{"compound": "C14H10", "space_group": "P21", "system": "at 1 GPa", "method": "SOGGA", "calculated lowest direct band-gap energy E_dir [eV]": 2.757}
{"compound": "SnGeSSe3", "space_group": "P21/m", "method": "HSE06+D3", "calculated VBM–CBM gap [eV]": 0.97}
{"compound": "CrBrI2", "space_group": "No. 38", "method": "PBEsol+SOC", "remark": "not the ground state", "net magnetic moment μ [Bohr magnetons per atom]": 0.75}
{"compound": "LiNbIrTl", "space_group": "No. 216", "system": "in the LiNbIrAl lattice", "method": "vdW-DF-C09", "second-order elastic constant C44 [GPa]": 122.9, "polycrystalline Poisson's ratio ν (Hill average)": 0.366, "longitudinal wave velocity of the polycrystalline aggregate [km/s]": 5.193, "transverse wave speed cT in a polycrystalline solid [km/s]": 2.390, "Debye temperature from elastic constants [K]": 329.4}